Computed values

oxygen vacancy in amorphous InGaZnO4, simulation cell of 168 atoms, sample ID 8, Fermi level at the conduction band bottom, energies vs. ½O2; HSE06 (relaxed in HSE06) (remark: a learned potential made the glass; not checked against measurements); formation energy of the energetically most favourable site, charge 0: 2.31 eV